Crystal; Symmetry; System; Method; Result
GeTaS3; Pnma; (101) surface, ending in Ge over S and S; r2SCAN+rVV10; outward relaxation of surface Ge atoms relative to the slab center 0.09 Å
tetragonal BaMg2Si2; I4/mmm; (101) face, half a layer of Ba termination above Mg; DFT (r2SCAN); outward relaxation of surface Ba atoms relative to the slab center -0.19 Å
rhombohedral K2Pb(OH)6; R-3; (11-20) face, half a layer of H termination above O, half a layer of H and O; DFT (r2SCAN); outward relaxation of surface H atoms relative to the slab center 0.24 Å
monoclinic CeY3S6; P21/m; (100) face, Ce termination above S; DFT (r2SCAN); outward relaxation of surface Ce atoms relative to the slab center -0.39 Å
monoclinic Sc2Se3; C2/c; (010) face, ScSe2 termination above Sc2Se2; DFT (r2SCAN); "outward relaxation of surface Sc atoms relative to the slab center -0.38 Å; outward relaxation of surface Se atoms relative to the slab center 0.08 Å"
monoclinic CuAl; P21/m; (10-3) face, CuAl termination above CuAl; DFT (r2SCAN); outward relaxation of surface Cu atoms relative to the slab center -0.05 Å
LaIrPtAl2; P4/nmm; (100) surface, ending in LaIrPtAl2 over LaIrPtAl2; DFT (r2SCAN); "outward relaxation of surface La atoms relative to the slab center 0.00 Å; outward relaxation of surface Ir atoms relative to the slab center -0.19 Å; outward relaxation of surface Pt atoms relative to the slab center -0.12 Å"
MoPt2-type VPt2; Immm; (001) face, Pt termination above V; DFT (r2SCAN); outward relaxation of surface Pt atoms relative to the slab center 0.00 Å
orthorhombic K2LiAlP2; Ibam; (101) face, KP termination above LiAl; DFT (r2SCAN); "outward relaxation of surface K atoms relative to the slab center 0.20 Å; outward relaxation of surface P atoms relative to the slab center -0.10 Å"
orthorhombic Rb2Pt3US6; Fmmm; (011) face, 2 S termination above RbS; DFT (r2SCAN); outward relaxation of surface S atoms relative to the slab center -0.04 Å
tetragonal Ti2Pt2GaBi; I-42d; (001) face, half a layer of Pt termination above Ti; DFT (r2SCAN); outward relaxation of surface Pt atoms relative to the slab center -0.39 Å
KBiP2S7; P21/c; (110) surface, ending in S over S; r2SCAN+rVV10; outward relaxation of surface S atoms relative to the slab center -0.03 Å